compound, functional, result
the gas-phase silylation Rh(CH2CHCH2)3 + Si2H6 → Rh(CH2CHCH2)2(SiH3) + SiH3CH2CHCH2, ωB97X-D3(BJ), "Rh-Si distance (new bond, first product) 2.28 Å; Mayer bond order of the first product's new rhodium–silicon bond 0.89; q_Rh (Hirshfeld, product 1) 0.23 e; interatomic distance R(Si-C) of the newly created bond in the second product 1.88 Å; MBO(Si–C) for the new bond in the second product 1.03; net charge on Si in the second product from Hirshfeld population analysis 0.31 e"
gas-phase silylation Rh(C2H4)2Cp + SiH4 → Rh(C2H4)2(SiH3) + CpH, ωB97X-D3(BJ), "Rh-Si distance (new bond, first product) 2.22 Å; Mayer bond order of the first product's new rhodium–silicon bond 1.11; q_Rh (Hirshfeld, product 1) 0.26 e; interatomic distance R(H-C) of the newly created bond in the second product 1.11 Å; MBO(H–C) for the new bond in the second product 0.92"
gas-phase conversion of RhCl(CO)₂ to Rh(SiCl₃)(CO)₂ via silylation by Si₂Cl₆ with release of SiCl₄, ωB97X-D3(BJ), "Rh-Si distance (new bond, first product) 2.24 Å; Mayer bond order of the first product's new rhodium–silicon bond 0.88; q_Rh (Hirshfeld, product 1) 0.06 e; interatomic distance R(Si-Cl) of the newly created bond in the second product 2.02 Å; MBO(Si–Cl) for the new bond in the second product 1.25; net charge on Si in the second product from Hirshfeld population analysis 0.34 e"